{"formula": "gaseous C2HCl3⁻", "case": "doublet, anion of: trichloroethylene", "xc": "ωB97X-D3(BJ)", "shortest C–Cl bond length [Å]": 1.713, "C-H bond distance [Å]": 1.080, "C–C distance [Å]": 1.314}